alpha-diantimony tritelluride, point defect Cu_i, using elemental reference phases for the atomic chemical potentials | DFT-HSE06 (remark: an unsure finite-size correction; a lower state may be missing; not checked against measurements) | midgap formation energy 0.45 eV | defect charge state q (EF at midgap) 1 e | charge-state +1 formation energy (EF at the VB maximum) 0.23 eV
AlN (wurtzite), Mg content 8.33% and Ti content 8.33% of cation sites, (0001) film, +1% biaxial strain, one Al40Mg4Ti4N48 SQS | DFT-r2SCAN (remark: not checked against measurements) | clamped static relative permittivity perpendicular to the c axis 8.76 | static dielectric constant parallel to c at constant strain, ε∥^S 11.30
gas-phase dissociative ionization e⁻ + Ta(NtBu)(NH2)2 → Ta(NtBu)(NH2)⁺ + NH2 + 2 e⁻ | ωB97M-V//ωB97X-D3(BJ) (remark: not checked against measurements) | thermodynamic threshold energy at 0 K 10.92 eV
the gas-phase reaction In(OtBu)3 → In(OH)(OtBu)2 + Me2C=CH2 | CCSD(T)//PBE0-D3(BJ) (remark: not checked against measurements) | reaction enthalpy at 298 K 66.8 kJ/mol
gaseous Rh(thd), name: (2,2,6,6-tetramethyl-3,5-heptanedionato)rhodium | binary-encounter-Bethe (BEB) theory on Hartree-Fock orbitals with an ωB97M-V threshold (remark: not checked against measurements; Hartree-Fock's electronic state may differ from DFT's; a ground state's spin is unsure; spin-contaminated) | total electron-impact ionization cross section at 50 eV 33.1 Å² | total electron-impact ionization cross section at 70 eV 35.6 Å² | total electron-impact ionization cross section at 100 eV 35.1 Å² | total electron-impact ionization cross section at 200 eV 28.5 Å² | total electron-impact ionization cross section at 500 eV 17.0 Å² | total electron-impact ionization cross section at 1000 eV 10.4 Å²
rutile TiO2 with 1 Hf for Ti in 8 formula units, (110) film clamped to the lattice of SnO2, space group Cm | r²SCAN+rVV10 (remark: not checked against measurements; functionals give different space groups; for one orientation of the dopants) | effective number of neighbours coordinating hafnium 6 | maximum Hf displacement from the ideal position 0.07 Å | maximum O displacement from the ideal position 0.21 Å
Mo (Im-3m), free-standing 1.78 nm thick (110) film, 8 atomic layers, with 7.1 H atoms/nm² adsorbed in an ordered layer on the top face | RPBE on rescaled r²SCAN geometries (remark: not checked against measurements) | energy of adsorption per hydrogen atom from 1/2 H2, negative when bound, neglecting zero-point vibrations -0.61 eV
unsupported (001) nanosheet comprising 6 cationic layers of orthorhombic Pca21-Hf0.5Zr0.5O2, polar axis c, Hf and Zr in alternate planes, 1×2 cell, with 2 × (OH⁻ added on the positive face and H⁺ added on the negative face), doped with 1 Ti for Hf per 53 Å² cell, dopants in the outermost cation layer at the polarization's positive face | r²SCAN on r²SCAN+rVV10 geometries (remark: not checked against measurements) | dissolution energy of rutile TiO2 with displaced host cations forming monoclinic HfO2 -0.673 eV per Ti